Crystal  Space group  System  Functional  Remark  Result
Au₂ZrLi  Fm3̄m, cubic  at 2 GPa  GGA-PBEsol  -  volume 17.1 Å³/atom
Sr2TiMoO6  P4/mmm  -  r²SCAN  doubtful: it includes the strain energy of another functional's geometry  ΔEf -3.08 eV/atom
CaCuFe4O8  R3m  -  PET-OMat-S (machine-learned potential)  -  elastic constant C44 49.28 GPa; VRH Poisson's ratio 0.313; longitudinal sound speed in the polycrystalline material 6.746 km/s; transverse sound velocity vt of the polycrystalline aggregate 3.521 km/s; θD^el 517.1 K
SnGaCuAg₅  Pmm2, orthorhombic  at 5 GPa  GGA-PBE  -  near-Fermi-level density of states (DOS, window half-width ≈ 0.2 eV) 0.268 states/eV per atom